At the LAK level, rhombohedral KS₂Y (space group R3̄m) (ε_[112̄0] = +1%, uniaxial) shows a hole mass (harmonic mean over directions) of 0.643 m_e.
According to PBEsol, tetragonal CuGa₂LiSe₄ (space group I4̄) has a hole mass (harmonic mean over directions) of 0.338 m_e.
According to PBE, InGaAl2O6 (space group R3) (-3% biaxial strain in the (10-10) plane, other dimensions held) (remark: doubtful) has a hole mass (harmonic mean over directions) of 1.721 m_e.
According to PBE, trigonal Cu₂InO₄Sc (space group P3̄m1) (ε_[11̄00] = -1%, uniaxial) (remark: doubtful) has a hole mass (harmonic mean over directions) of 1.419 m_e.
According to vdW-DF-cx, Ba3SiSe (space group P3m1) has a hole mass (harmonic mean over directions) of 0.603 m_e.
At the PBEsol level, monoclinic GeN₄Si₂ (space group Pm) shows a hole mass (harmonic mean over directions) of 1.155 m_e.
At the r2SCAN level, WMoS2Te2 (space group Cm) (+1.5% biaxial strain in the (100) plane) shows a hole mass (harmonic mean over directions) of 1.130 m_e.
At the GLLB-SC level, monoclinic O₁₀Ta₃V (space group Pm) (remark: doubtful) shows a hole mass (harmonic mean over directions) of 2.690 m_e.
According to PBE, InScSi2O7 (space group C2) has a hole mass (harmonic mean over directions) of 2.436 m_e.
At the PBE level, monoclinic GeO₈SiSn₂ (space group P2/m) shows a hole mass (harmonic mean over directions) of 1.411 m_e.
According to LDA, cubic K₂O₆SbTa (space group Fm3̄m) (remark: doubtful) has a hole mass (harmonic mean over directions) of 1.338 m_e.
According to PBEsol, tetragonal HINa₂ (space group P4/mmm) (P = 1 GPa) has a hole mass (harmonic mean over directions) of 0.771 m_e.
Measurements on GaSe (phase not stated) find a hole mass of 0.5 m_e (density-of-states, approximate value, p-type, Hall constant). According to rev-vdW-DF2, gamma-gallium monoselenide (space group R3m) has a hole mass (harmonic mean over directions) of 0.186 m_e.
According to revTPSS, monoclinic Hf₂N₄Si (space group Pm) (remark: doubtful) has a hole mass (harmonic mean over directions) of 1.887 m_e.
According to revPBE, a freestanding sheet of MoSeTe (-0.75% in-plane uniaxial strain perpendicular to the shortest lattice vector) has a hole mass (harmonic mean over directions) of 0.822 m_e, an energy relative to the unstrained cell of 0.602 meV/atom and a uniaxial stress, positive in tension of -0.666 N/m.
At the PBE level, cubic calcium titanium trioxide (space group Pm3̄m) (P = 3 GPa) (remark: doubtful) shows a hole mass (harmonic mean over directions) of 1.137 m_e.
At the PBEsol level, monoclinic GeO₆Si₂ (space group C2) (under biaxial strain of +2% in the (001) plane) (remark: doubtful) shows a hole mass (harmonic mean over directions) of 3.304 m_e.
According to GFN1-xTB (tight binding), trigonal C₅HfSi₄ (space group P3m1) (remark: doubtful) has a hole mass (harmonic mean over directions) of 2.001 m_e.
At the GLLB-SC level, tetragonal BaHf₂O₆Sr (space group P4/mmm) (under biaxial strain of -1% in the (100) plane) (remark: doubtful) shows a hole mass (harmonic mean over directions) of 1.802 m_e.
According to PBE, monoclinic Al₂Ga₂NP₃ (space group Pm) (remark: doubtful) has a hole mass (harmonic mean over directions) of 0.396 m_e.
According to PBE, rhombohedral CaO₄Zn₃ (space group R3m) has a hole mass (harmonic mean over directions) of 1.027 m_e.
According to r2SCAN, tetragonal AlLaO₆PbTi (space group P4₂/mmc) (under biaxial strain of -2% in the (001) plane) has a hole mass (harmonic mean over directions) of 0.759 m_e, an energy relative to the unstrained cell of 11.26 meV/atom and a mean in-plane stress, positive in tension of -7.821 GPa.
At the PBEsol level, NaCl-type caesium iodide (under biaxial strain of +3% in the (001) plane) shows a hole mass (harmonic mean over directions) of 1.131 m_e, an energy relative to the unstrained cell of 7.010 meV/atom and a mean in-plane stress, positive in tension of 0.634 GPa.
At the PBEsol+D3(BJ) level, rhombohedral AlAsAuBr (space group R3m) shows a hole mass (harmonic mean over directions) of 0.281 m_e.